Simulation summary

At the Boltzmann transport with scattering in proportion to the density of states (r2SCAN's bands fitted to HSE06's, with spin-orbit coupling) level, Mg3BiSb5 (space group I2_12_12_1, No. 24) (temperature: 900, bands: hse06) shows a thermopower of the undoped material at 900 K with DOS-proportional scattering of -415 uV/K.